Calculated properties

When a two-dimensional (2D) nanosheet of Mo2VSe5Te (Cm, monoclinic) (layer count 1) is calculated with HSE06+D3(BJ) (remark: doubtful), the electron affinity is 5.12 eV.
We ran DFT-PBEsol on a neutral missing tungsten atom (site 1 of 2) in W2Ru5Co (Amm2, orthorhombic) (32 atoms per supercell) and found that its electronic DOS in a window of about ±0.4 eV centered on the Fermi energy is 0.957 states/eV per atom.
We ran r²SCAN+SOC on copper substituting for zinc in SrZn2P2 (I4/mmm, tetragonal) (1/10 substitution) and found that its energy of substitution is 0.57 eV.
When LaLuS3 (Pnma, orthorhombic) is calculated with DFT (r2SCAN), the hole effective mass (harmonic mean over directions) is 0.526 m0.
We ran DFT-PBEsol on TiP4 (Cmmm, orthorhombic) and found that its bulk elastic modulus is 110 GPa.
When oxygen substituting for fluorine (site 2 of 2) in LiVF6 (C2/m, monoclinic) (2.78% O-doped) is calculated with HISS, the calculated HOMO-LUMO energy gap ΔE_HL is 4.233 eV, the total spin moment m_s of the cell is 1 Bohr magnetons and the largest local magnetic moment (spin contribution) is 0.881 Bohr magnetons.
When gold substituting for zinc in TaNi6Zn (P-6m2, hexagonal) (1/6 substitution) is calculated with DFT (r2SCAN), the energy of substitution is 1.05 eV.
When the (010) surface of Nb5Te (Cmmm) (13.7 Å film) is calculated with r²SCAN+SOC, the vacuum work function is 4.86 eV.